Computed values

Calculations on Al2AsSb (P1) with PBE+D3 yield a theoretical largest eigenvalue gap in the neighborhood of the Fermi level of 0.525 eV and a theoretical occupied-unoccupied gap of 0.525 eV. Calculations on the (111) surface plane of Ag3Ni (Pm-3m, no. 221) (4.6 Å film) with PBEsol yield a work function φ of 4.80 eV. Calculations on the (001) surface of W2MoSi6 (C222) (19.8 Å film) with PBEsol yield a work function φ of 4.29 eV. With LDA, we obtain for substitutional phosphorus on the germanium site in GeSi4C (P3m1, no. 156) (1 in 4) a substitution energy of 1.06 eV. With PBEsol, we obtain for the (110) surface plane of Al2CuRu (P4/mmm, no. 123) (4.3 Å film) a N(E) within ~0.2 eV of E_F of 0.639 states/eV per atom. With PBE, we obtain for a 2D sheet of ZrSeS an a-axis lattice constant of 3.739 Å, a mean nearest-neighbour distance of 2.616 Å, a vertical distance between the top and bottom atoms of 3.251 Å, an average bond length from S to its 3 closest atoms of 2.577 Å and an average bond length from Se to its 3 closest atoms of 2.703 Å. Calculations on substitutional silicon on the phosphorus site (next to 2 Al and 2 In) in AlGaInP3 (Imm2, no. 44) (1 in 15) with MACE-MPA-0 (machine-learned potential) yield a substitution energy of 1.50 eV. With PBE, we obtain for the (11-20) surface plane of ordered MgS0.5Se0.5 (R3m, no. 160) (10.3 Å film) an E_surf of 0.48 J m-2. With PBEsol+D3(BJ), we obtain for the (100) surface plane of ordered Sn0.5Si0.5O2 (P-421m, no. 113) (4.5 Å film) (remark: doubtful: it includes the strain energy of another functional's geometry) an E_surf of 0.98 J m-2. With PBEsol, we obtain for O substituting for Br in Sr2BN2Br (R-3m) (1 in 4) a net spin magnetization integrated over the cell of 1 μ_B and a largest local spin magnetic moment μ_spin of 0.221 μ_B. With optB88-vdW, we obtain for the (110) surface plane of WTiSi4 (F222, no. 22) (6.1 Å film) (remark: doubtful: it includes the strain energy of another functional's geometry) an E_surf of 2.40 J m-2. Calculations on the (10-10) surface plane of MnCdTe2 (P-3m1, no. 164) (14.7 Å film) with MACE-MPA-0 (machine-learned potential) (remark: not the ground state) yield an E_surf of 0.20 J m-2.